1. hexagonal Hf (0001)/orthorhombic AlInN2 (010) [wurtzite (10-10)]: r2SCAN+rVV10 minimum atom–atom distance between film and substrate 2.02 Å, interface dipole potential 0.320 eV
2. CuZn (110) deposited on Ti-terminated Ti2GaC (0001): r2SCAN+rVV10 interface separation energy 4.01 J m⁻², interfacial work of adhesion (bounded above by 2γ of the metal) 3.23 J m⁻², equilibrium contact angle 0 deg, interface spacing 2.21 Å